Relaxed structures from a DFT study of interstitial O near the interface of amorphous SiO2 on amorphous InGaZnO4 (model 2)

They can include metastable forms and reference structures, such as a clean host or a free molecule. Learned potentials proposed many of the starting structures, and made any amorphous part.

A periodic cell (Ga40In40O301Si70Zn40, charge +1, net moment 1 μB), relaxed in HSE06:
491
Lattice="11 11 0 -11 11 0 0 0 26.7144" pbc="T T T"
In 0.032 9.02 0.012
In -2.658 16.685 0.037
In -2.615 5.742 0.051
O -7.477 9.047 0.104
O 3.543 9.036 0.13
O -4.042 12.393 0.094
O 6.97 12.421 0.133
In 0.006 20.025 0.078
Zn -1.981 12.115 0.176
Zn 9.018 12.133 0.206
O -3.748 3.916 0.516
O -3.77 14.883 0.509
Zn -0.363 3.527 0.602
Zn -0.298 14.485 0.613
O -4.262 6.885 0.725
O 6.719 6.87 0.732
O -4.181 9.441 0.888
O 6.837 9.443 0.905
O -1.243 10.505 0.929
Zn -5.128 11.108 0.907
Zn 5.896 11.108 0.928
O 9.766 10.55 0.989
Ga -8.428 10.509 1.095
Ga 2.567 10.523 1.091
Zn 2.685 7.556 1.217
O -1.209 7.768 1.226
Zn 2.689 18.558 1.216
O -1.205 18.854 1.359
Zn 2.128 2.552 1.505
O -1.5 13.344 1.731
Zn 2.335 13.593 1.708
O 3.995 17.259 1.709
O -1.496 2.387 1.76
O 3.967 6.251 1.78
O 1.462 9.188 1.795
O -6.744 10.971 1.803
O 4.25 11.016 1.789
O 1.478 20.177 1.808
O 0.968 4.065 2.014
O 0.967 15.077 2.021
O -1.925 5.308 2.062
O 1.662 11.861 2.141
O -1.948 16.322 2.051
In -2.449 9.147 2.172
O -9.328 11.853 2.157
Zn -0.273 6.519 2.313
In 8.526 9.237 2.272
Zn -0.252 17.522 2.318
Zn -0.437 0.731 2.439
Zn -0.373 11.718 2.363
In -3.113 3.425 2.571
In -5.241 6.656 2.58
In 5.767 6.665 2.592
O -6.252 14.144 2.586
In -3.074 14.439 2.565
O -7.507 14.465 2.59
O 1.482 6.883 2.934
O 1.528 17.84 2.934
O 3.498 14.35 2.98
In 2.885 16.281 3.215
In 2.863 5.41 3.362
O -3.496 7.63 3.428
O -4.191 12.938 3.425
O 6.609 13.025 3.389
O 7.492 7.655 3.452
Ga -6.398 10.279 3.497
Ga 4.577 10.291 3.479
O -1.872 10.659 3.498
O 8.943 10.822 3.542
O -4.236 5.073 3.637
Ga 1.643 8.635 3.628
Ga 1.661 19.596 3.634
O -7.444 8.782 3.744
O -4.209 16.093 3.657
In 0.06 3.614 3.812
Ga -2.491 5.961 3.808
O 3.53 8.804 3.756
O -4.587 10.176 3.779
O 6.371 10.207 3.774
In 0.106 14.64 3.845
Ga -2.486 16.994 3.8
Zn 4.813 13.425 4.017
O 0.193 1.645 4.212
Ga -3.363 11.521 4.221
O 0.176 12.657 4.201
Zn -9.05 11.814 4.254
Zn 1.949 11.867 4.266
O -1.853 4.055 4.38
O 4.48 6.355 4.445
O -0.913 6.692 4.404
Ga 7.369 11.681 4.434
O -1.839 15.033 4.375
O 4.461 17.29 4.423
O -0.895 17.675 4.396
O -7.096 11.633 4.536
O 3.887 11.65 4.514
O 0.967 10.043 4.639
Zn -5.718 13.153 4.616
O 0.949 21.022 4.615
O 1.61 4.612 4.994
Zn -4.123 8.645 5.116
Zn 6.903 8.699 5.117
Zn 10.103 11.12 5.142
O 1.56 15.669 5.085
Zn -0.796 11.149 5.159
Ga -5.255 16.177 5.317
Ga 5.742 16.16 5.326
O -6.534 14.759 5.359
Ga -7.279 7.74 5.471
O 1.784 7.788 5.545
Ga 3.724 7.795 5.504
O 1.789 18.794 5.542
O -2.391 12.263 5.631
O 8.64 12.357 5.645
O 4.568 14.685 5.579
O -5.974 9.045 5.995
O 5.069 9.044 5.995
Ga 2.774 3.619 6.136
O -4.366 6.741 6.131
O 6.655 6.72 6.14
O -2.762 9.581 6.13
O 8.32 9.572 6.116
Ga 2.782 14.648 6.141
In 0.253 17.356 6.113
In 0.195 6.426 6.152
O 6.192 11.981 6.257
O -5.002 12.174 6.335
O -8.631 12.814 6.29
O 2.353 12.84 6.267
In -1.982 3.258 6.398
O -3.951 4.24 6.407
In -2.01 14.213 6.358
O -4.016 15.197 6.427
Ga 1.121 9.5 6.481
In 4.337 11.086 6.533
Ga 1.089 20.493 6.467
In -6.75 11.067 6.598
O -10.996 10.998 6.911
O 0.032 10.989 6.946
O 3.951 17.708 7.048
O -1.463 5.331 7.096
O 3.965 6.73 7.051
O -1.475 16.288 7.064
Zn -3.211 11.377 7.239
O -0.102 3.067 7.338
Ga -3.277 5.809 7.327
O -8.329 9.87 7.314
O 2.735 9.868 7.262
Zn 7.88 11.389 7.293
Zn 6.177 13.701 7.287
O -0.149 14.022 7.339
Ga -3.271 16.774 7.331
Ga 0.877 1.518 7.409
O -0.146 8.345 7.432
Ga 0.9 12.527 7.417
O -0.135 19.34 7.446
Zn -5.453 7.762 7.512
Zn 5.589 7.753 7.508
Zn -4.786 13.737 7.509
Ga -1.973 8.863 7.588
Ga -1.959 19.83 7.595
O 2.894 4.144 7.87
O 2.815 15.144 7.894
O -2.921 13.269 8.134
O 8.066 13.288 8.134
O 1.054 6.096 8.155
O 1.032 17.101 8.162
O -2.796 7.409 8.341
O -2.791 18.375 8.342
Ga 2.964 5.987 8.372
Ga 2.943 16.978 8.376
Zn -0.087 4.542 8.624
O 4.417 11.621 8.601
Zn -0.103 15.532 8.571
O -6.634 11.611 8.667
O -2.652 10.145 8.783
O 8.373 10.114 8.798
Zn -7.69 13.536 8.915
Zn 3.337 13.548 8.891
O 5.406 14.082 9.008
O -3.844 5.287 9.064
O -5.59 8.75 9.082
O 5.427 8.739 9.077
O -9.381 12.508 9.086
O 1.659 12.501 9.088
O -3.835 16.244 9.078
Ga 0.643 7.828 9.241
In -7.475 9.688 9.226
In 3.558 9.706 9.184
O -5.62 14.064 9.165
Ga 0.636 18.834 9.237
O 2.546 7.743 9.544
O 2.538 18.734 9.557
Ga -2.407 2.701 9.828
O 4.149 5.776 9.833
Ga -2.326 6.206 9.826
Ga -2.386 13.697 9.832
O 4.139 16.765 9.825
Ga -2.315 17.193 9.832
Ga 5.633 15.668 9.924
O 0.487 9.582 10.036
Zn -1.18 10.586 10.015
Zn 9.817 10.578 10.05
Ga -5.359 15.688 9.984
O -1.537 4.403 10.128
O -1.506 15.4 10.116
O 0.497 20.59 10.058
O -1.049 1.516 10.189
O -0.703 7.084 10.225
O -1.022 12.515 10.168
O -0.712 18.107 10.235
In -3.977 8.994 10.31
In 7.019 8.978 10.329
In 5.285 12.361 10.415
In -5.829 12.314 10.529
Ga 0.699 12.998 10.549
Ga 0.678 2.003 10.557
O 1.009 3.811 10.9
O -7.404 13.61 10.905
O 3.717 13.656 10.863
O 1.052 14.789 10.921
O -7.518 10.563 11.11
O 3.463 10.559 11.061
O -3.614 13.176 11.131
O 7.343 13.161 11.108
Ga 3.671 7.08 11.163
O -3.154 7.163 11.183
O -3.157 18.139 11.189
Ga 3.669 18.06 11.167
O -4.901 10.643 11.33
O 6.081 10.653 11.306
O 8.7 9.746 11.543
O -2.278 9.755 11.519
Ga 2.695 3.916 11.72
In 1.546 10.104 11.747
Ga 2.748 14.892 11.711
O 5.924 15.764 11.744
In -9.454 10.113 11.773
O -5.096 15.766 11.801
Zn -0.455 4.686 11.93
O -5.746 7.859 11.91
O 5.266 7.874 11.902
Zn -0.417 15.675 11.92
O 0.906 1.102 12.131
O 0.917 12.093 12.12
O 2.977 5.681 12.27
In -1.373 7.967 12.257
O 2.669 8.26 12.279
O 2.985 16.664 12.275
In -1.372 18.957 12.26
O 2.662 19.249 12.282
In -3.357 11.429 12.428
In 7.601 11.408 12.462
Zn -4.07 14.396 12.699
Zn 6.904 14.401 12.684
O -0.257 6.329 12.833
In -4.335 6.432 12.781
In -6.65 9.606 12.816
In 4.359 9.647 12.768
O -0.253 17.317 12.832
In -4.334 17.439 12.803
Zn 1.431 7.054 13.203
Zn 1.432 18.038 13.203
O 0.289 9.066 13.307
O 0.276 20.058 13.315
O 2.57 3.44 13.49
O -4.833 12.82 13.471
O 6.184 12.838 13.5
O 2.627 14.401 13.478
O -0.682 3.462 13.621
O -2.935 4.736 13.555
O -0.654 14.458 13.617
O -2.914 15.738 13.558
O -2.864 7.595 13.835
O -8.58 10.457 13.818
O 2.431 10.476 13.8
O -2.863 18.598 13.843
In 0.93 2.119 13.913
O -2.041 11.686 13.875
O 8.962 11.699 13.867
In 0.959 13.111 13.903
O -5.446 10.471 14.207
O 5.587 10.48 14.173
In 3.456 5.097 14.297
In 3.461 16.08 14.299
O -5.726 6.211 14.43
O 5.27 6.222 14.441
Si 1.125 9.856 14.49
Si 1.11 20.841 14.502
Si -1.844 4.092 14.593
Si -1.817 15.09 14.586
Si -5.402 11.987 14.752
Si 5.609 11.985 14.762
O -10.851 11.058 15.012
O 0.156 11.066 15.005
O 2.162 6.521 15.088
O 2.157 17.497 15.089
Si -1.483 10.962 15.166
Si 9.51 10.974 15.164
O 4.162 12.534 15.245
O -6.845 12.558 15.228
O -2.711 3.022 15.45
Si -2.85 8.099 15.371
O -2.021 9.468 15.366
O 8.954 9.49 15.366
O -2.683 14.011 15.432
Si -2.843 19.104 15.378
O -6.988 8.223 15.613
O 4.024 8.24 15.635
Si -5.71 7.232 15.722
Si 5.29 7.236 15.739
O 1.645 13.447 15.748
O 1.628 2.438 15.755
O -1.148 5.004 15.759
O 6.599 8.134 15.839
O -4.415 8.15 15.812
O 1.431 8.923 15.762
O -1.129 16.001 15.758
O 1.416 19.898 15.768
O -4.407 12.149 16.034
O 6.598 12.127 16.049
Si 2.516 7.779 16.065
Si -7.844 13.41 16.143
Si 3.169 13.406 16.149
Si 2.509 18.759 16.061
O 3.85 3.991 16.172
O 3.872 14.983 16.174
O -2.172 7.202 16.505
O -1.827 11.766 16.513
O 9.183 11.785 16.51
Si -3.021 12.845 16.491
Si 7.974 12.846 16.504
O -2.121 18.22 16.496
O -5.92 6.221 16.968
O 5.068 6.221 16.978
Si -1.605 5.82 17.085
Si -1.595 16.822 17.077
Si 4.638 4.739 17.439
Si 4.651 15.742 17.441
O 2.54 7.513 17.639
O 2.549 18.498 17.636
O -7.822 12.94 17.674
O 3.189 12.947 17.682
O -5.086 14.888 17.837
O -2.741 5.04 17.925
O 5.926 14.898 17.852
O -2.769 16.059 17.88
O -3.04 13.417 17.998
O 7.952 13.402 18.016
O -0.441 6.179 18.146
O -0.448 17.152 18.165
O 0.757 0.774 18.412
O 0.779 11.776 18.415
Si -3.601 3.82 18.521
Si -3.607 14.832 18.495
O 3.641 4.817 18.676
O 3.647 15.827 18.672
Si -8.973 12.76 18.786
Si 2.044 12.763 18.798
Si 2.575 7.911 19.205
O -1.102 9.773 19.243
Si 2.575 18.907 19.199
O 1.409 3.176 19.255
O 1.423 14.174 19.273
O -1.122 20.764 19.252
O -8.016 9.445 19.444
O 2.995 9.444 19.459
Si -0.12 11.048 19.563
Si 10.862 11.042 19.56
Si -0.145 6.545 19.703
Si -0.142 17.534 19.715
O 1.131 7.522 19.783
O 1.13 18.516 19.775
O 3.645 7.036 20.018
O -8.102 12.068 19.966
O 2.917 12.068 19.975
O 3.647 18.042 20.02
O -3.646 3.858 20.126
O -3.639 14.889 20.099
Si 3.79 5.447 20.166
Si 3.799 16.453 20.165
O -1.078 1.122 20.34
O -1.056 12.13 20.341
O -1.31 7.426 20.419
O -1.303 18.418 20.435
O 0.119 5.139 20.481
Si -8.438 10.592 20.515
Si 2.575 10.594 20.529
O 0.132 16.136 20.503
Si 1.253 3.989 20.644
Si -1.697 8.99 20.578
O -10.034 10.503 20.628
O 0.979 10.51 20.637
Si -1.7 19.98 20.594
Si 1.269 14.987 20.662
O -5.758 16.238 20.76
O 5.255 16.245 20.75
O -3.288 9.059 20.927
O 2.638 4.74 21.037
O 7.712 9.033 20.96
O 2.655 15.742 21.043
Si -4.5 15.448 21.349
Si 6.491 15.439 21.366
O 0.968 2.868 21.772
O -1.172 9.973 21.814
O 9.825 9.973 21.824
Si -1.591 11.585 21.777
Si 9.39 11.58 21.778
O 0.993 13.869 21.793
O -3.211 11.539 21.875
O 7.773 11.518 21.894
O -7.792 10.454 21.958
O 3.218 10.457 21.975
O -3.646 5.457 22.237
Si -3.737 10.012 22.189
Si 7.264 9.988 22.222
O -5.089 14.22 22.211
O 5.877 14.234 22.241
O -3.642 16.472 22.221
O -5.326 9.872 22.281
O 5.675 9.854 22.323
O -0.981 1.52 22.925
O -0.947 12.5 22.934
Si -6.577 10.593 22.984
Si 4.426 10.595 23.009
Si 0.44 2.265 23.159
Si 0.467 13.258 23.179
O -2.194 7.398 23.34
O -1.368 4.997 23.388
O -6.118 12.091 23.35
O 4.889 12.093 23.37
O -1.391 15.962 23.405
O -2.161 18.379 23.373
Si -2.735 5.873 23.496
Si -2.741 16.864 23.497
Si -5.67 13.613 23.564
Si 5.317 13.619 23.6
O -3.143 9.729 23.681
O 7.868 9.704 23.71
O -9.645 12.203 23.994
O 1.399 12.218 24.02
O -7.028 14.364 24.106
O 0.461 3.471 24.218
O 3.966 14.354 24.168
O 0.462 14.465 24.235
O 0.959 5.997 24.262
O -7.072 9.9 24.344
O 0.924 16.99 24.29
Si -2.125 8.656 24.352
O 3.928 9.913 24.375
Si -2.107 19.639 24.386
Si -0.213 4.897 24.48
Si -0.235 15.877 24.5
O -4.524 13.794 24.708
O 6.466 13.805 24.739
O 3.244 7.354 24.769
O -0.683 9.14 24.81
O 3.201 18.349 24.77
O -3.442 5.624 24.895
O -3.481 16.616 24.88
O -0.68 20.151 24.861
Si -6.998 8.644 25.34
Si 2.087 6.378 25.353
O -5.424 8.281 25.447
Si 4.029 8.652 25.36
Si 2.056 17.371 25.378
O 5.607 8.309 25.462
Si 1.2 1.263 25.614
Si 3.483 3.53 25.63
Si 1.23 12.272 25.643
Si 3.478 14.528 25.694
O -2.839 8.176 25.757
O -2.812 19.136 25.792
O 2.801 4.969 25.862
O 2.78 15.967 25.891
O -0.765 4.923 26.026
O -0.794 15.889 26.043
O -0.198 1.831 26.195
O 2.375 2.387 26.172
O 1.571 10.815 26.249
O -0.19 12.812 26.191
O 2.391 13.379 26.241
O -9.438 10.835 26.26
Si -4.637 13.856 26.325
Si 6.369 13.883 26.355
Si -4.253 8.221 26.519
Si 6.77 8.219 26.545
O 1.347 7.147 26.564
O -6.239 14.156 26.58
O 1.319 18.139 26.592
O 4.77 14.178 26.651

A periodic cell (Ga40In40O301Si70Zn40), relaxed in HSE06:
491
Lattice="11 11 0 -11 11 0 0 0 26.7144" pbc="T T T"
In 0.04 8.998 0.027
In -2.607 5.809 0.101
O 3.556 9.031 0.125
O -7.474 9.062 0.124
Zn -1.96 12.095 0.128
O 6.979 12.455 0.135
In 0.031 20.058 0.081
Zn 9.03 12.163 0.191
O -3.732 14.894 0.413
O -3.762 3.961 0.538
Zn -0.278 3.527 0.626
Zn -0.265 14.487 0.556
O 6.735 6.877 0.72
O -4.244 7 0.766
O 6.844 9.454 0.891
O -4.15 9.579 0.934
O -1.197 10.506 0.934
Zn 5.915 11.129 0.926
O 9.745 10.558 0.969
Ga -8.386 10.528 1.091
Ga 2.577 10.508 1.082
Zn 2.704 7.544 1.231
Zn 2.7 18.571 1.22
O -1.207 7.758 1.251
Zn -4.912 11.399 1.327
O -1.192 18.87 1.352
Zn 2.374 2.577 1.703
O 3.989 6.222 1.707
O -1.44 13.361 1.692
Zn 2.351 13.575 1.703
O 4.004 17.265 1.712
O -1.49 2.408 1.754
O 1.477 9.162 1.791
O -6.731 11.017 1.848
O 4.264 11.011 1.777
O 1.495 20.192 1.811
O 0.991 15.071 1.99
O -1.961 16.314 2.013
O 1.011 4.067 2.053
O -1.927 5.32 2.087
O 1.675 11.846 2.127
O -9.372 11.868 2.098
In -2.452 9.162 2.193
Zn -0.246 6.513 2.34
In 8.521 9.228 2.264
Zn -0.381 11.72 2.349
Zn -0.276 17.513 2.309
Zn -0.461 0.756 2.404
In -3.084 14.403 2.446
In -3.102 3.439 2.578
In 5.755 6.628 2.573
In -5.237 6.676 2.597
O -4.29 12.754 2.822
O 1.534 6.823 2.944
O -7.41 14.331 2.926
O 1.506 17.818 2.918
O 3.509 14.343 2.972
In 2.89 5.241 3.224
In 2.879 16.27 3.193
O 7.478 7.609 3.444
O 6.611 13.023 3.379
O -3.486 7.632 3.462
Ga -6.446 10.236 3.52
Ga 4.575 10.273 3.464
O -1.976 10.723 3.481
O 8.93 10.821 3.526
O -4.234 5.078 3.648
Ga 1.653 8.589 3.624
O -4.253 16.014 3.621
Ga 1.627 19.562 3.622
O -7.481 8.729 3.734
O 3.54 8.779 3.724
O -4.636 10.131 3.748
In 0.088 3.609 3.842
Ga -2.486 5.976 3.823
O 6.368 10.188 3.772
In 0.077 14.614 3.78
Ga -2.515 16.93 3.771
Zn 4.814 13.412 4.014
Zn -9.144 11.713 4.11
Zn -6.259 13.362 4.07
O 0.176 1.631 4.231
Ga -3.519 11.63 4.152
Zn 1.934 11.831 4.242
O 0.172 12.639 4.179
O -1.88 14.982 4.308
O -1.84 4.048 4.389
O 4.461 6.302 4.404
O -0.897 6.695 4.406
Ga 7.361 11.67 4.416
O 4.448 17.275 4.429
O -0.919 17.612 4.373
O -7.273 11.547 4.535
O 3.876 11.632 4.496
O 0.943 10.013 4.606
O 0.866 20.96 4.604
O 1.536 4.637 5.11
Zn -4.141 8.695 5.118
Zn 6.883 8.666 5.105
Zn -0.856 11.118 5.103
Zn 10.077 11.112 5.138
O 1.535 15.64 5.061
O -4.855 12.556 5.193
Ga -5.281 16.151 5.32
Ga 5.735 16.159 5.326
Ga -7.297 7.733 5.468
Ga 3.72 7.732 5.458
O 1.79 7.789 5.541
O 1.763 18.768 5.545
O -2.389 12.272 5.594
O 8.614 12.344 5.646
O 4.565 14.67 5.582
O -6.522 14.767 5.578
O 5.034 9.017 5.978
O -6.033 9.078 5.993
In 0.253 6.352 6.114
O -4.376 6.747 6.142
O 6.629 6.712 6.134
O 8.293 9.555 6.11
Ga 2.768 14.63 6.116
In 0.251 17.317 6.083
Ga 2.751 3.668 6.219
O -2.757 9.578 6.152
O 6.164 11.972 6.253
O 2.346 12.823 6.256
In -2.013 14.203 6.319
In -1.993 3.249 6.397
O -3.961 4.239 6.409
O -3.968 15.218 6.413
Ga 1.1 9.488 6.455
In 4.312 11.067 6.516
O -5.056 12.137 6.549
O -8.576 12.836 6.455
Ga 1.04 20.46 6.462
In -6.966 11.158 6.582
O 0 10.982 6.903
O 10.984 10.989 6.906
O 3.939 6.705 7.045
O -1.467 16.285 7.042
O -1.466 5.317 7.095
O 3.939 17.714 7.052
Ga -3.281 5.805 7.327
O -8.403 9.846 7.348
O 2.696 9.893 7.266
Zn -3.061 11.38 7.257
Zn 7.846 11.38 7.285
Zn 6.149 13.699 7.267
O -0.167 14.006 7.331
Ga -3.265 16.785 7.314
Ga 0.857 1.492 7.45
O -0.133 3.031 7.377
O -0.139 8.34 7.435
Ga 0.881 12.507 7.388
Zn 5.549 7.745 7.498
Zn -5.466 7.793 7.483
Zn -4.797 13.87 7.524
O -0.166 19.325 7.455
Ga -1.957 8.83 7.584
Ga -1.984 19.824 7.59
O 2.799 15.132 7.872
O 2.803 4.162 7.977
O -2.942 13.263 8.126
O 8.044 13.278 8.133
O 1.033 6.113 8.171
O 1.028 17.095 8.157
O -2.802 18.363 8.341
Ga 2.95 6.006 8.401
O -2.795 7.396 8.353
Ga 2.934 16.962 8.364
Zn -0.111 15.525 8.546
Zn -0.09 4.543 8.609
O 4.405 11.619 8.592
O -6.66 11.6 8.66
O -2.615 10.121 8.796
O 8.347 10.107 8.794
Zn -7.743 13.518 8.934
Zn 3.321 13.533 8.868
O 5.391 14.082 8.999
O -3.844 5.273 9.07
O -5.588 8.717 9.095
O 5.409 8.742 9.066
O -9.422 12.461 9.14
O 1.638 12.491 9.066
O -3.834 16.222 9.069
Ga 0.629 7.822 9.227
In -7.461 9.666 9.219
In 3.535 9.709 9.172
O -5.65 14.074 9.182
Ga 0.624 18.822 9.23
O 2.54 7.74 9.554
O 2.528 18.729 9.566
Ga -2.425 2.706 9.818
O 4.177 5.812 9.838
Ga -2.329 6.197 9.83
Ga -2.391 13.693 9.82
O 4.115 16.744 9.827
Ga -2.323 17.18 9.826
Ga 5.623 15.666 9.917
O 0.498 9.575 10.039
Zn -1.163 10.576 10.031
Zn 9.794 10.57 10.038
Ga -5.36 15.697 9.996
O -1.54 4.399 10.135
O -1.507 15.39 10.106
O 0.46 20.567 10.076
O -1.09 1.507 10.23
O -0.712 7.092 10.239
O -1.032 12.508 10.166
O -0.716 18.083 10.235
In -3.955 8.996 10.285
In 6.99 8.969 10.335
In 5.278 12.36 10.396
In -5.842 12.306 10.513
Ga 0.694 12.993 10.533
Ga 0.637 1.995 10.592
O 3.696 13.638 10.848
O 0.994 3.794 10.937
O -7.419 13.587 10.925
O 1.048 14.78 10.921
O -7.52 10.546 11.107
O 3.46 10.555 11.056
O -3.615 13.182 11.127
O 7.323 13.17 11.103
Ga 3.678 7.088 11.169
O -3.163 7.161 11.184
O -3.162 18.129 11.182
Ga 3.649 18.056 11.16
O -4.895 10.642 11.303
O 6.072 10.661 11.312
O 8.679 9.739 11.539
O -2.275 9.752 11.529
Ga 2.687 3.902 11.733
In 1.549 10.1 11.747
Ga 2.749 14.888 11.697
O 5.907 15.762 11.744
In -9.462 10.109 11.763
O -5.099 15.768 11.812
Zn -0.466 4.685 11.94
O -5.77 7.845 11.922
O 5.28 7.887 11.9
Zn -0.419 15.676 11.905
O 0.91 12.089 12.108
O 0.886 1.089 12.159
In -1.372 18.956 12.242
O 2.976 5.676 12.264
In -1.377 7.96 12.256
O 2.683 8.26 12.296
O 2.968 16.659 12.272
O 2.642 19.243 12.284
In -3.362 11.431 12.412
In 7.613 11.422 12.444
Zn -4.069 14.394 12.695
Zn 6.894 14.404 12.682
O -0.258 6.326 12.846
In -4.347 6.434 12.774
In -6.665 9.594 12.816
In 4.369 9.662 12.76
O -0.268 17.311 12.834
In -4.327 17.44 12.804
Zn 1.429 7.058 13.2
Zn 1.42 18.028 13.198
O 0.293 9.062 13.307
O 0.262 20.061 13.314
O 2.568 3.443 13.508
O -4.84 12.819 13.464
O 6.2 12.836 13.511
O 2.643 14.39 13.467
O -0.688 3.458 13.639
O -2.94 4.731 13.56
O -0.651 14.455 13.613
O -2.915 15.734 13.561
O -2.866 7.581 13.837
O -8.584 10.448 13.818
O 2.425 10.49 13.799
O -2.859 18.605 13.839
In 0.927 2.119 13.93
O -2.06 11.685 13.873
O 8.955 11.688 13.874
In 0.967 13.109 13.887
O -5.46 10.471 14.199
O 5.579 10.48 14.186
In 3.458 5.108 14.291
In 3.463 16.076 14.287
O -5.724 6.201 14.434
O 5.269 6.237 14.436
Si 1.122 9.863 14.486
Si 1.103 20.836 14.498
Si -1.851 4.092 14.603
Si -1.812 15.085 14.583
Si -5.409 11.986 14.743
Si 5.616 11.986 14.768
O -10.851 11.055 15.022
O 0.147 11.069 14.995
O 2.164 6.53 15.091
O 2.154 17.486 15.082
Si -1.491 10.959 15.157
Si 9.51 10.971 15.171
O 4.169 12.544 15.243
O -6.847 12.564 15.231
Si -2.852 8.094 15.37
O -2.019 9.461 15.357
O 8.966 9.483 15.386
O -2.678 14.007 15.433
Si -2.843 19.105 15.375
O -2.717 3.026 15.466
O -6.991 8.215 15.605
O 4.023 8.253 15.632
Si -5.71 7.227 15.721
Si 5.291 7.251 15.732
O 1.648 13.453 15.736
O 1.629 2.44 15.771
O -1.155 5.008 15.769
O -4.418 8.151 15.808
O 6.596 8.153 15.829
O 1.431 8.934 15.761
O -1.123 15.996 15.755
O 1.411 19.887 15.761
O -4.41 12.144 16.023
Si 2.517 7.791 16.062
O 6.597 12.127 16.064
Si -7.839 13.423 16.147
Si 3.171 13.414 16.142
Si 2.506 18.749 16.05
O 3.854 4.004 16.168
O 3.874 14.99 16.174
O -2.175 7.206 16.515
O -1.834 11.755 16.509
O 9.183 11.787 16.516
Si -3.025 12.837 16.483
Si 7.973 12.847 16.517
O -2.147 18.202 16.494
O -5.912 6.223 16.973
O 5.078 6.235 16.971
Si -1.606 5.825 17.096
Si -1.594 16.815 17.073
Si 4.643 4.754 17.433
Si 4.657 15.743 17.442
O 2.544 7.532 17.637
O 2.55 18.483 17.624
O -7.805 12.968 17.684
O 3.189 12.953 17.674
O -5.083 14.899 17.829
O -2.741 5.043 17.935
O 5.931 14.896 17.854
O -2.749 16.039 17.89
O -3.054 13.401 17.992
O 7.955 13.404 18.031
O -0.445 6.182 18.162
O -0.443 17.167 18.152
O 0.775 0.797 18.414
O 0.783 11.787 18.416
Si -3.6 3.824 18.534
Si -3.607 14.82 18.491
O 3.643 4.847 18.667
O 3.662 15.826 18.68
Si -8.951 12.775 18.799
Si 2.046 12.779 18.792
Si 2.574 7.941 19.199
Si 2.584 18.906 19.183
O -1.114 20.788 19.247
O 1.436 3.186 19.288
O -1.09 9.783 19.252
O 1.425 14.194 19.257
O -8.006 9.447 19.409
O 3.001 9.474 19.45
Si -0.111 11.06 19.569
Si 10.88 11.057 19.558
Si -0.135 6.561 19.714
Si -0.138 17.547 19.703
O 1.126 7.559 19.772
O 1.14 18.521 19.766
O 3.637 7.067 20.018
O -8.079 12.064 19.966
O 2.923 12.096 19.972
O 3.659 18.049 20.009
O -3.646 3.878 20.139
O -3.644 14.864 20.094
Si 3.811 5.481 20.155
Si 3.807 16.461 20.17
O -1.047 12.148 20.34
O -1.045 1.14 20.35
O -1.301 7.438 20.435
O -1.296 18.437 20.419
O 0.161 5.165 20.498
Si -8.419 10.582 20.498
Si 2.59 10.621 20.527
O 0.13 16.147 20.489
Si -1.685 9.006 20.592
O -10.015 10.498 20.613
O 0.994 10.533 20.643
Si -1.686 20 20.589
Si 1.29 4.009 20.673
O 5.288 5.31 20.701
Si 1.269 15 20.651
O 5.256 16.255 20.775
O -3.274 9.077 20.945
O 2.685 4.755 21.046
O 7.727 9.06 20.959
O 2.651 15.759 21.038
Si -4.504 15.466 21.326
Si 6.493 15.446 21.389
O 1.005 2.9 21.81
O -1.154 9.998 21.816
O 9.85 9.983 21.821
Si -1.582 11.607 21.779
Si 9.425 11.592 21.788
O 0.997 13.875 21.773
O -7.771 10.411 21.935
O 7.807 11.539 21.9
O -3.202 11.562 21.867
O 3.247 10.489 21.965
Si -3.72 10.037 22.208
Si 7.287 10.013 22.227
O 5.879 14.224 22.241
O -5.181 14.272 22.165
O -3.61 16.46 22.193
O -3.654 5.451 22.284
O -5.305 9.877 22.314
O 5.697 9.881 22.323
O -0.935 1.517 22.937
O -0.935 12.524 22.933
Si -6.577 10.596 22.983
Si 4.443 10.606 23.017
Si 0.473 2.282 23.194
Si 0.485 13.275 23.171
O -6.149 12.114 23.288
O -2.159 18.406 23.342
O -1.369 5.04 23.425
O -2.233 7.431 23.366
O 4.909 12.095 23.412
O -1.344 16.004 23.373
Si -2.745 5.9 23.539
Si -5.714 13.636 23.528
Si -2.712 16.88 23.464
Si 5.328 13.629 23.615
O 7.891 9.727 23.713
O -3.099 9.785 23.691
O -9.601 12.241 24.035
O 1.424 12.232 23.998
O -7.059 14.357 24.129
O 0.44 3.486 24.248
O 3.974 14.368 24.166
O 0.496 14.495 24.212
O 0.977 5.99 24.284
O -7.087 9.924 24.345
O 0.971 17.02 24.27
Si -2.118 8.689 24.378
O 3.925 9.895 24.357
Si -2.091 19.647 24.381
Si -0.216 4.916 24.52
Si -0.194 15.912 24.476
O -4.532 13.832 24.622
O 6.478 13.845 24.748
O 3.263 7.336 24.777
O -0.652 9.124 24.814
O -3.456 16.628 24.84
O 3.256 18.367 24.793
O -3.436 5.663 24.947
O -0.662 20.143 24.858
Si 2.109 6.362 25.375
O 5.621 8.319 25.447
Si 4.038 8.643 25.357
Si -6.972 8.686 25.362
Si 2.09 17.398 25.377
O -5.391 8.375 25.478
Si 1.254 12.268 25.624
Si 1.234 1.284 25.662
Si 3.504 3.511 25.674
Si 3.483 14.542 25.693
O -2.829 8.263 25.796
O -2.804 19.136 25.779
O 2.823 4.959 25.893
O 2.791 15.982 25.89
O -0.762 15.917 26.014
O -0.762 4.94 26.065
O -0.175 12.807 26.141
O -0.182 1.844 26.207
O 1.602 10.817 26.231
O -8.596 13.387 26.243
O 2.4 13.387 26.228
Si -4.588 13.841 26.243
O -9.429 10.828 26.263
Si 6.377 13.921 26.368
Si 6.778 8.226 26.537
O 1.363 7.139 26.576
Si -4.239 8.358 26.576
O -6.186 14.125 26.581
O 1.338 18.159 26.582
O -3.962 12.387 26.668
O 4.772 14.194 26.652
In -2.642 16.704 26.712
